Computed values

Cu2 Ni7 in P-31m by PET-OMat-S (machine-learned potential) → atomic volume 11 Å³/atom